DFT results

Calculations on LiAgCSe$_3$ in Cc, #9 (pressure: 6 GPa) with BLYP+D3 yield a calculated band gap of 1.02 eV.

With PBEsol, we obtain for RuWCN in P$\bar{6}$m2, #187 (pressure: 12 GPa) a volume of 9.7 Å³ per atom.

With PBEsol, we obtain for Hg$_4$PbSiP$_4$ in Amm2, #38 (pressure: 2 GPa) a volume of 20.9 Å³ per atom.

Calculations on TiTaCoAl$_5$ in P4/mmm, #123 with EAM (force field) yield a lowest optical phonon at the zone centre (negative if imaginary) of 82.74 cm⁻¹.

Calculations on In$_3$As$_2$Sb in P2/m, #10 with r2SCAN yield a density of states within about 0.4 eV of the Fermi level of 0.485 states/eV per atom.

Calculations on tausonite (strontium titanium oxide) with r2SCAN yield a bulk modulus of 189 GPa. When SrTiO3 (Pm-3m) is measured, the bulk modulus is 176 GPa.

With PET-MAD-S 1.6+D3(BJ) (machine-learned potential), we obtain for Bi$_4$S$_3$Te$_3$ in R3m, #160 ([1$\bar{1}$00] axis strained uniaxially by +2%) an energy relative to the unstrained cell of 2.044 meV/atom and a uniaxial stress, positive in tension of 1.094 GPa.

Calculations on wurtzite-derived zinc silicon nitride ([010] axis strained uniaxially by -1.5%) with PBE+D3(BJ) yield an electron effective mass of 0.34 electron masses.